According to r2SCAN meta-GGA, Hf$_3$Te$_2$ (space group I4/mmm) has an EPC constant λ of 0.37, a relative contribution of the three lowest phonon branches to λ of 60 %, a superconducting T$_c$ of 0.00 K, a T$_c$^aniso of 0.33 K, a phonon-enhanced Sommerfeld coefficient of 5.8 mJ/(K² mol of formula units) and a total DOS at the Fermi level (both spins) of 0.36 per eV per atom.
At the r2SCAN meta-GGA level, V$_2$WMo$_2$ (space group R-3m) shows an EPC constant λ of 0.25, a relative contribution of the three lowest phonon branches to λ of 24 %, a superconducting T$_c$ of 0.00 K, a T$_c$^aniso of 0.00 K, a phonon-enhanced Sommerfeld coefficient of 8.3 mJ/(K² mol of formula units) and a total DOS at the Fermi level (both spins) of 0.56 per eV per atom.
According to r2SCAN meta-GGA, Hf$_2$AsP (space group P6$_3$/mmc) has an EPC constant λ of 0.18, a relative contribution of the three lowest phonon branches to λ of 20 %, a superconducting T$_c$ of 0.00 K, a T$_c$^aniso of 0.00 K, a phonon-enhanced Sommerfeld coefficient of 2.4 mJ/(K² mol of formula units) and a total DOS at the Fermi level (both spins) of 0.22 per eV per atom.
According to r2SCAN meta-GGA, Zr4AlC2 (space group Cmcm) has an EPC constant λ of 0.36, a relative contribution of the three lowest phonon branches to λ of 19 %, a superconducting T$_c$ of 0.16 K, a T$_c$^aniso of 0.17 K, a critical temperature T$_c$ estimated with McMillan's equation of 0.19 K and a Tc (Allen-Dynes) of 0.19 K.
According to r2SCAN meta-GGA, HoRhIn$_5$ (space group P4/mmm) has an EPC constant λ of 0.30, a relative contribution of the three lowest phonon branches to λ of 21 %, a T$_c$ (superconducting, no 4f moments) of 0.00 K, a T$_c$ (anisotropic gap, no 4f moments) of 0.00 K, a phonon-enhanced Sommerfeld coefficient of 6.6 mJ/(K² mol of formula units) and a total DOS at the Fermi level (both spins) of 0.31 per eV per atom.